We ran r2SCAN on Ta5VMo4 (P4/mmm) and found that its DOS(EF) is 0.75 per eV per atom.